[DFT-HSE06] ordered Zn₂Se₀.₅S₀.₅Po [I4̄]: lowest q = 0 optical phonon frequency ν_opt (minus sign if imaginary) = 52.19 cm-1